With OFR2, we obtain for CaZnW₂O₈ (I4̄) (remark: doubtful: it includes the strain energy of another functional's geometry) a CaWO₄–ZnWO₄ mixing energy (I41/a endmembers as reference) of 27.80 meV/atom.